r2SCAN run on ordered Mg0.75Zn0.25Se (Pmn21) finished: magnetic moment = 0.00 Bohr magnetons per atom
HSEsol run on zinc beryllium oxide (ZnBeO2) (I-42d) finished: magnetic moment = 0.00 Bohr magnetons per atom